Within AM05, PtYSiGe (space group No. 38) (remark: doubtful: it includes the strain energy of another functional's geometry) is found to have a total energy with respect to the C2/m-ordered phase of 20.40 meV/atom. HfFr2Cl6 (space group No. 164) was studied in PET-MAD-S 1.6 (machine-learned potential), where its frequency of the lowest Γ-point optical mode (negative values denote imaginary frequencies) equals 38.59 cm⁻¹. Within DFT-PBEsol, CuAs2PtO6 (space group No. 146) is found to have a V/N of 12.7 Å^3/atom. Pb2RbCsBr6 (space group No. 123) (applied [110]–[001] shear of +3.6%) was studied in DFT-r2SCAN, where its strain-induced change in total energy equals 0.724 meV/atom and its shear component of the stress tensor equals 0.155 GPa. Pb4HgSe4Te (space group No. 107) was studied in DFT-HSE06, where its theoretical band gap equals 0.00 eV. Ge2O3 (space group No. 148) was studied in rev-vdW-DF2, where its harmonic mean of the directional hole effective masses equals 0.843 m_e. Within DFT-PBEsol, WHfZr4N6 (space group No. 12) is found to have a frequency of the lowest Γ-point optical mode (negative values denote imaginary frequencies) of 85.12 cm⁻¹. Within PET-OMAD-S (machine-learned potential), SnPb3SeTe2S (space group No. 25) (biaxial ε∥ = +1.6%, (001) plane) is found to have a strain-induced change in total energy of 3.707 meV/atom and a direction-averaged in-plane stress σip (positive for tension) of 1.215 GPa. Within BEEF-vdW, MoW5N6 (space group No. 156) (biaxial ε∥ = -2%, (0001) plane) is found to have a V/N of 11.6 Å^3/atom. Within MS2, Al5Ni3Ti (space group No. 44) is found to have a D(E) averaged from about 0.2 eV below to about 0.2 eV above EF of 0.557 states/eV per atom. Al3Tl2P3S3 (space group No. 25) was studied in DFT-r2SCAN, where its electron effective mass equals 0.24 m_e. Within BLYP, Cu4IrNb (space group No. 216) is found to have a ΔHf of -0.09 eV atom⁻¹. Hf2NbS5Te (space group Cm) was studied in rev-vdW-DF2, where its D(E) averaged from about 0.2 eV below to about 0.2 eV above EF equals 0.408 states/eV per atom. Within evGW0@r²SCAN, In2GaAl5N8 (space group Cm) is found to have a theoretical band gap of 3.39 eV. Within DFT-r2SCAN, Bi2ThLi2 (space group No. 164) is found to have a θD from elastic constants of 192.7 K. Pb2ZrCaO6 (space group No. 99) was studied in MACE-MPA-0 (machine-learned potential) (remark: doubtful: it relaxed to a cell whose proportions differ from the given one's by over 8%), where its ΔHf equals -2.17 eV atom⁻¹.